First-principles data

Compound  Symmetry  System  Functional  Remark  Result
In-Ga-Zn oxide (amorphous, 1:2:1 metal atomic ratio)  -  Ga atom (bonded to 4 O; 3.06 Å from the defect) (the lower in coupling of 2 such) at interstitial H (charge +1; as a hydroxyl; nearest metals Ga at 2.4 Å, Ga at 2.4 Å, Zn at 2.4 Å, Ga at 2.7 Å and Zn at 2.8 Å)  HSE06 on r2SCAN geometries  such values missed their lab check; a learned potential made the glass  quadrupole coupling C_Q of ⁷¹Ga 12.1 MHz
clean Ru(0001) surface  -  C atom (in C14H17Ru; bonded to 2 H and 2 C; one of 2 alike) of the adsorbed product of the step Ru(EtCp)2 → C14H17Ru* + H* (Ru(EtCp)2 dissociates at a C-H bond of an ethyl's CH3), 0.99 nm⁻² coverage  PBEsol ΔSCF on r2SCAN+rVV10 geometries  its lab check passed, but had no case like this; the product may have lower forms; the hole is probably overscreened in this small cell; a charge-transfer final state, so the main line may lie higher  core-level C 1s binding energy (from the Fermi level, calibrated to one measured line) 286.13 eV
Ce-doped polar orthorhombic HfO2 (Pca2₁) with Ce on 6.25% of cation sites  -  ε_xx = ε_yy = -2% referred to the polar phase's (111) plane, this phase's own lowest-energy orientation, one SQS realization, Hf30Ce2O64  HSE06 on r2SCAN+rVV10 geometries  not checked against measurements  energy relative to the polar Pca21 film -0.5 meV per formula unit
the transition state of the gas-phase ligand exchange Ir(acac)(CO)2 + Zn(C2H5)2 → Ir(C2H5)(CO)2 + Zn(C2H5)(acac)  -  singlet path; acac: acetylacetonate  ωB97X-D3(BJ)  -  magnitude of the imaginary frequency 160 cm-1; Ir-Zn distance (additional bond between the two reactants) 2.50 Å; Ir-Zn Mayer bond order (additional bond between the two reactants) 0.33; total Hirshfeld charge on the first reactant's atoms 0.01 e
gaseous AlMePh  -  name: methyl(phenyl)aluminium  ωB97M-V//ωB97X-D3(BJ)  -  change in the cation's energy on relaxing from the neutral's geometry -0.92 eV; change in the anion's energy on relaxing from the neutral's geometry -0.32 eV
Langmuir–Hinshelwood step cyclo[C(CHCH)CHCHCHCHCH](a) + O(a) → cyclo[C(CHCH)CCHCHCHCH](a) + OH(a) over Mo(321)  -  -  RPBE//rev-vdW-DF2  not checked against measurements  reaction energy (each species adsorbed separately) 0.79 eV
gaseous Ru(OMe)⁺  -  cation of: methoxoruthenium  ωB97M-V//ωB97X-D3(BJ)  -  ground-state spin multiplicity 5
otherwise clean Si(001)-2×1, with its top three layers of Ge  -  reaction H* + H* → H2(g) (recombinative desorption) at the two atoms of one dimer (Ge-H and Ge-H), A = 2.36 nm² per surface cell  r2SCAN+rVV10  this method missed its lab check on barriers; a higher saddle may lie on the way; other bonds change too; the surface rearranged as it relaxed  activation barrier 1.98 eV; reverse barrier (from the adsorbed products) 0.85 eV
bare Si(100) slab with p(2×2) dimer buckling  -  C atom (in CH3In; bonded to 3 H and In) of reacted InMe3 (split into CH3In (on Si) and 2 × CH3 (on Si)), 0.85 nm⁻² coverage  r2SCAN+rVV10  other products may be lower  bond length C-H 1.09 Å; bond length C-In 2.17 Å; height above the adsorbate-free surface's top heavy atom 2.5 Å
the aqueous equilibrium [Ba(H2O)9]²⁺ ⇌ [Ba(OH)(H2O)7]⁺ + H2O + H⁺  -  -  ωB97M-V/SMD//B3LYP-D4 with 12 explicit outer waters  this method missed its lab check; the method's mean absolute error on like measurements is 1.6 log units  pKa at 25 °C 14.7; standard Gibbs energy of reaction at 25 °C 84.1 kJ/mol
WO3(001) (monoclinic phase, bare surface)  -  etch step NF3(g) → 2 F (each on 1 W) + NF (on 1 O) (NF3 breaking its N-F bond), surface area of 1.08 nm² per cell  HSE06-D3(BJ)//r2SCAN+rVV10  not checked against measurements  adsorption energy before reaction (negative if bound) -0.34 eV; reaction energy (from the separated reactants to the product) -1.44 eV
reaction Ir(cyclo[CCHCHCHCH])* → Ir* + cyclo[CCHCHCHCH]* on Si-terminated IrSi(011) (axes b < a < c)  -  -  harmonic transition-state theory on rev-vdW-DF2  this method missed its lab check on barriers; the saddle has no imaginary mode on a rigid slab  log10 of the forward rate constant in s⁻¹ (200 °C) -3.7; log10 of the forward rate constant in s⁻¹ (300 °C) -0.8; log10 of the forward rate constant in s⁻¹ (400 °C) 1.2; log10 of the backward rate constant in s⁻¹ (300 °C, per site at unit coverages) 9.0
gaseous RuOI2⁺  -  doublet, cation of: diiodooxoruthenium  ωB97X-D3(BJ)  -  Ru-O distance 1.584 Å; Ru-I distance (center to ligand) 2.425 Å; I-Ru-I angle 113 degrees; I-Ru-O angle 124 degrees
In-Ga-Zn oxide (amorphous, 1:3:6 metal atomic ratio)  -  O atom (bonded to 1 In, 1 Ga and 2 Zn; 3.43 Å from the defect) at an O vacancy holding one H (charge +1; as H on metal; the missing O was bonded to 2 Ga and 1 Zn; nearest metals Ga at 1.8 Å, Zn at 2.3 Å, Ga at 2.3 Å, Zn at 3.1 Å and Ga at 3.1 Å)  LAK on r2SCAN geometries  such values missed their lab check; a learned potential made the glass  quadrupole coupling C_Q of ¹⁷O -2.45 MHz
NiAs-type CuSn  P6_3/mmc  -  r2SCAN with spin–orbit coupling + Boltzmann transport  the same calculation in r2SCAN missed its lab check  phonon-limited resistivity at 673 K (along a) 12.9 μΩ cm; phonon-limited resistivity at 673 K (along c) 17.1 μΩ cm; phonon-limited resistivity at 673 K (averaged over directions) 14.1 μΩ cm
a shorted capacitor of tetragonal (P4mm) BaTiO3 (001) between Pt(001) electrodes  -  17 cation planes thick, ending in TiO2, at -1% biaxial strain, fcc Pt strained to fit the film, abrupt single-domain model, planes counted from the interface that the polarization points away from  r2SCAN+rVV10  not checked against measurements  out-of-plane polar cation-anion offset in cation plane 13 0.14 Å; out-of-plane polar cation-anion offset in cation plane 14 0.11 Å; out-of-plane polar cation-anion offset in cation plane 15 0.13 Å; out-of-plane polar cation-anion offset in cation plane 16 0.09 Å; out-of-plane polar cation-anion offset in cation plane 17 0.15 Å